Computed values

WTa (Fd-3m) by DFT (r2SCAN) → mean atomic volume 16.8 A^3/atom
MoP2 (Cmc21), -1.5% uniaxial strain along [100] by hybrid DFT (HSE06) (remark: without LO-TO splitting) → maximum zone-center phonon frequency (no LO-TO splitting) 558 cm^-1
Ag1 F6 Si1 (P-1) by DFT (r2SCAN) → mean atomic volume 12.1 A^3/atom
Ga3 In1 P3 Sb1 (P3m1), biaxially strained by -0.8% in the (11-20) plane by PET-OMat-S (machine-learned potential) → strain energy per atom 1.189 meV/atom, mean in-plane normal stress in the tension-positive convention -0.989 GPa
Hg1 Mg3 Se4 (P-43m), biaxially strained by +2.4% in the (111) plane by DFT-PBEsol (remark: without LO-TO splitting) → maximum zone-center phonon frequency (no LO-TO splitting) 286 cm^-1
Pt2 Sc1 Ti1 (Pmma) by SevenNet-l3i5 (machine-learned potential) → arithmetic mean of the Voigt and Reuss shear moduli 32.26 GPa, Young's modulus (Voigt–Reuss–Hill average) 90.21 GPa, νH 0.398, longitudinal acoustic velocity (polycrystalline average) 4.016 km s⁻¹, transverse elastic wave velocity in the polycrystal 1.651 km s⁻¹, ΘD (elastic) 216.6 K
Be3 Hg1 S2 Se2 (Pmm2) by GW (G0W0 from PBE) → calculated band gap 2.43 eV
C2 Cu1 Ga1 Ti4 (P-6m2) by HSE12 → calculated band gap 0.00 eV
Al4 As3 Ga1 P2 (Imm2) by PET-MAD-S 1.6 (machine-learned potential) → lowest ω_opt(Γ) (< 0 if imaginary) 72.79 cm^-1
orthorhombic OsB2 (Pmmn), -2% biaxial strain in the (001) plane by AM05 → DOS within ~0.2 eV of EF 0.196 states/eV per atom, strain energy per atom 17.09 meV/atom, mean in-plane normal stress in the tension-positive convention -15.63 GPa
Al1 Ni1 Pt1 Ti1 (F-43m) by DFT (r2SCAN) → DOS within ~0.2 eV of EF 0.785 states/eV per atom, average vF 3.178 10⁵ m/s
Au3 Bi2 Ga1 (I4/mmm) by DFT-PBEsol → mean atomic volume 23.1 A^3/atom
Hf2CuAl (Pmmm) by hybrid DFT (HSE06) (remark: doubtful: it includes the strain energy of another functional's geometry) → formation energy per atom -0.16 eV atom⁻¹
V1 Zn3 (Pm-3m) by PET-OMAD-S (machine-learned potential) → formation energy per atom -0.07 eV atom⁻¹
Co3 Mo2 Ni1 (P-6m2) by DFT (r2SCAN) → lattice constant a 2.635 Å, cell length c 12.46 Å, ρ 9.475 g/cm³, mean nearest-neighbour distance 2.549 Å
Na2MnGeS4 (I-4) by PET-OMat-S (machine-learned potential) → bulk modulus B 31 GPa